clean C54 TiSi2(001) surface, Cl atom (in CH3Cl2Si; bonded to Si, and to Ti of the surface; one of 2 alike) of reacted SiMeCl3 (split into CH3Cl2Si (on Si and Ti) and Cl (on Ti)), surface coverage 0.64 nm⁻² by r²SCAN+rVV10 (remark: the thin slab distorts; the surface is metastable, as it has a lower form; other products may be lower) => chlorine–silicon bond length 2.18 Å, Cl–Ti(surf) bond length 2.61 Å, vertical position with respect to the top non-H surface atom prior to adsorption 2.6 Å
N2H4(ad) → 2 NH2(ad) on Ir(211) (CH2CHCH2 precoverage: 1.8 nm⁻²), surface cell area 1.09 nm² by optB88-vdW//rev-vdW-DF2 (remark: the same calculation in rev-vdW-DF2 missed its lab check on clean surfaces' barriers; any barrier to entering the layer is left out) => transition-state energy referenced to the vapour-phase reactant -1.34 eV
amorphous Al2O3 with 7.2 F per nm², C atom (in CF; bonded to F, and to O and Al of the surface) of reacted CF2 (split into CF (on Al and O) and F (on Al)), coverage 0.90 per nm² by r²SCAN on r²SCAN+rVV10 geometries (remark: one small patch, and a learned potential made the glass; the surface is metastable, as it has a lower form; other products may be lower; less sure, as electrons probably drifted into a level that the hole pulls down) => q_Bader(C) with the core hole (hole charge included) 0.63 e, number of electrons gained by the adsorbate on core-hole formation from Bader analysis, which overestimates the charge transfer 1.10
pristine Al(111), ordered monolayer of the phosphonic acid C6H7O3P (R-PO(OH)2 → RPO3H* + ½ H2, R = phenyl), 3.63 molecules/nm², 1 per cell by rev-vdW-DF2 (remark: not checked against measurements; a thicker slab binds a little more weakly) => energy of reaction per attached molecule starting from the unfunctionalised substrate and the gas (negative if downhill) -2.85 eV, reaction energy per unit area relative to the uncoated surface and gas-phase molecules (negative = favorable) -10.3 eV/nm²
Pt(CH3)2(CO) adsorbed on Pt(111) by RPBE//rev-vdW-DF2 (remark: the same calculation in rev-vdW-DF2 missed its lab check) => reaction energy to form it from solid platinum and gaseous CH4, H2O and H2 3.40 eV
the reaction AlCl3F* → AlCl3* + F* on Al-terminated Al3Ta(110) precovered with 8.6 F per nm², 1.4 nm² cell by r²SCAN+rVV10//rev-vdW-DF2 (remark: the same calculation in rev-vdW-DF2 missed its lab check on clean surfaces' barriers; the surface itself rearranges; an adsorbed state may be short-lived; only an estimate, as no saddle converged) => transition-state energy relative to the adsorbed reactant 1.99 eV
amorphous SiO2 with 4.1 OH per nm², band of the C-H stretch of CH bonded to two C and Hf (5 modes per cell) at the reacting site before the step O-H* + (O)2Hf(C5H5)(NMe2)* → (O)3Hf(C5H5)* + HNMe2 (earlier: HfCp(NMe2)3 binds at O-H and loses NMe2 as HNMe2, then the grafted group loses NMe2 as HNMe2 to another O-H), 1.5 nm² cell by r²SCAN+rVV10 (remark: such values missed their lab check in r2SCAN+rVV10; one small patch, and a learned potential made the glass) => harmonic wavenumber of the lowest mode in the band 3198 1/cm, position of the band's highest-lying mode in the harmonic approximation 3230 1/cm
beta-Ga2O3 in C2/m, nearest-neighbor Zn_Ga–C_O pair, charge 0, spin 1/2, on the Ga site with 4 O at a mean 1.84 Å and the O site with 3 Ga at a mean 1.87 Å, about C1 symmetry, nucleus: Ga with 4 O at 1.92 to 2.18 Å and 1 C at 2.00 Å, 2.0 Å from the atom with the most spin by r²SCAN on HSE06 geometries => e²qQ/h for ⁶⁹Ga -41.2 MHz, spin density integrated over the atom's Voronoi cell 0.001 electrons
wurtzite InN, As_N defect, electrically neutral by HSE => As self-force constant (same in all directions) 15.0 eV/Å²
bare InAs (110) substrate, surface As atom (bonded to 3 In, and to Mo of the adsorbate; 0.4 Å below the adsorbate-free surface's top heavy atom) beside the adsorbed product of the step MoO2Cl2 → MoO2Cl* + Cl*, surface coverage 0.64 nm⁻² by r²SCAN ΔSCF on r²SCAN+rVV10 geometries (remark: its lab check passed, but had no case like this; its calibration, in a metal, may not carry over; the product may have lower forms) => As 3d5/2 core-level binding energy (CLBE, from the surface's pre-adsorption vacuum level, aligned to one measured peak) 45.90 eV
interstitial H in amorphous In-Si oxide (In:Si = 14:1), charge -1, with H bonded to In at 1.90 Å, In at 2.03 Å, In at 2.20 Å, and 2.29 Å from the nearest O by r²SCAN (remark: a learned potential made the glass; this method's wavenumbers just missed their lab check) => top harmonic frequency among the H vibrations 1423 1/cm, QB(H) -0.48 e
monoclinic HfO2 in P21/c, Sr on Hf's site next to interstitial Cu, charge +2, spin 1/2, about C1 symmetry, nucleus: Hf with 7 O at 2.02 to 2.29 Å, 3.93 Å from the atom with the most spin by DD-PBE0 on HSE06 geometries => spin density integrated over the atom's Voronoi cell 0.006 electrons
hydroxylated bixbyite Y2O3(111), with 3.1 bridging OH per nm², reaction O-H* + O-Y(MeCp)2* → (O)2Y(MeCp)* + MeCpH (later ligand exchange; following O-H* + Y(MeCp)3 → O-Y(MeCp)2* + MeCpH; the grafted Y is bonded to one O and one OH of the surface), 1.94 nm² supercell by rev-vdW-DF2//r²SCAN+rVV10 (remark: r2SCAN+rVV10 missed its lab check on barriers) => reverse activation energy relative to the adsorbed products 0.18 eV
Ru in P63/mmc, (0001) cleavage through a layer of substitutional Nb on Ru sites, Nb areal density 3.95 nm⁻², i.e. 1 per 4 in-plane primitive cells, uncharged cell, interlayer spacing 2.13 Å at the cut by r²SCAN+rVV10 on r²SCAN geometries (remark: not checked against measurements) => relaxed W_sep (total for the two surfaces) 6.39 J m-2
adsorbate-free CaO(100), reaction Ca* + 2 HCl(g) + CO(g) → Ca vacancy holding 2 H + CaCl2(CO)(g) at a top Ca atom (originally bonded to 5 O), 1.37 nm² surface cell by ωB97M-V//r²SCAN+rVV10 (remark: not checked against measurements) => overall reaction energy, normalised to the number of atoms removed -0.15 eV
reaction Hf(CH2)(CH3)Cp2* → Hf(CH3)Cp2* + CH2* on Si-terminated HfSi(210) (axes b < c < a) by r²SCAN+rVV10//rev-vdW-DF2 (remark: this method puts whole depositions too far uphill) => reaction energy with each species adsorbed separately -0.04 eV
gaseous SnH2(NH3), name: amminedihydridotin by G0W0@ωB97X-D3(BJ)//ωB97X-D3(BJ) => binding energy of occupied level 1, counted from the highest, with levels of like energy grouped 7.7 eV
amorphous 10:1:1 indium-gallium-zinc oxide, O atom (bonded to 3 In and 1 Zn; 3.13 Å from the defect) at an O vacancy holding one H (charge +1; as H on metal; the missing O was bonded to 2 In and 1 Ga; nearest metals Ga at 2.0 Å, In at 2.3 Å, In at 2.7 Å, Zn at 3.7 Å and Ga at 3.8 Å) by HSE06 on r²SCAN geometries (remark: such values missed their lab check; a learned potential made the glass; the sign means little, as η is near 1) => ¹⁷O NMR quadrupolar coupling parameter C_Q -2.88 MHz
pristine Cu(100), ordered monolayer of the thiol C7H8S (R-SH → RS* + ½ H2, R = benzyl), 4.51 molecules/nm², 2 per cell by rev-vdW-DF2 (remark: this kind of calculation missed its lab check; without the metal adatoms that real thiolates bind; such changes were mostly too negative) => overlayer-induced change in work function ΔW -1.36 eV
RuO2 in P42/mnm, F migration by the interstitial mechanism, in the fastest direction, along [001], under 1 bar each of HF and H2, as if the solution stayed dilute and no compound formed by r²SCAN+rVV10 + harmonic transition-state theory on rescaled r²SCAN geometries and vibrations (remark: not checked against measurements; run without spin, though r2SCAN would give the crystal moments; one saddle of the network is mostly a move of host atoms, with an assumed prefactor; an unconverged hop may be higher; a lower path may have been missed) => base-10 logarithm of the permeability in atoms per meter per second at 100 °C -43.0, base-10 logarithm of the permeability in atoms per meter per second at 400 °C -16.0, base-10 logarithm of the permeability in atoms per meter per second at 800 °C -3.5
gas-phase reaction ReCp(CO)2(PF3) → ReCp(CO)2 + PF3 by a collision-limit estimate on ωB97M-V//PBE0-D3(BJ) (remark: not checked against measurements) => upper bound on log10(k∞/s⁻¹) at 400 °C -2.5
the reaction Ru(dmbd)* → Ru(CH3C(CH)C(CH2)CH3)* + H* on Ru/Si-terminated CsCl-type RuSi(110) precovered with 14.4 Si per nm², 0.97 nm² cell, dmbd: 2,3-dimethylbutadiene by harmonic transition-state theory on RPBE//rev-vdW-DF2 (remark: the barrier may be too high, as the path starts above the reactants' lowest state; the surface itself rearranges; the layer rearranges into a higher form than its reference, and a lower one may exist; the barrier may be too low, as DFT didn't follow the whole path) => log₁₀ of the forward rate constant kf (s⁻¹) at 200 °C -7.3, log₁₀ of the forward rate constant kf (s⁻¹) at 300 °C -3.8, log₁₀ of the forward rate constant kf (s⁻¹) at 400 °C -1.3
wurtzite AlN in P63mc, Cr_Al defect, charge 0, spin 3/2, about Cs symmetry, nucleus: Al with 4 N at 1.85 to 1.90 Å, 3.15 Å from the atom with the most spin, mean of 2 alike by DD-PBE0 on HSE06 geometries => ²⁷Al quadrupolar coupling constant 1.96 MHz, spin density integrated over the atom's Voronoi cell 0.014 electrons
interstitial H atom near the interface of HfO2 with GaN(0001), 1.2 Å into the GaN from interface 1, the Ga face, (0001), of GaN against HfO2, bonded to 1 N at charge +1, bonded to 1 Ga + 1 Hf at charge -1 by r²SCAN (remark: one site in one model; a metastable level in HSE06; includes a wider rearrangement of the stack; the H stays a proton, with its electrons on the stack's own atoms; its depth differs with its charge; the same calculation in HSE06 missed its lab check) => ε(0/-1) − E_VBM, GaN 0.53 eV